Calculated properties

Within HSE03, monoclinic Y2GeHfO7 (Cm) is found to have a calculated Eg^dir of 5.672 eV.

Within GW (G₀W₀@PBE), orthorhombic ordered Si0.5Ge0.5 (Pmma) (uniaxial strain ε = -2.4% along [001]) is found to have a calculated Eg^dir of 0.870 eV.

Within hybrid DFT (HSE06), Al4TeSeS2 (P3m1) is found to have a calculated Eg^dir of 1.931 eV.

B2 CsI was studied in WC+SOC, where its calculated Eg^dir equals 3.312 eV. Experiment gives it a band gap of 6.2 eV.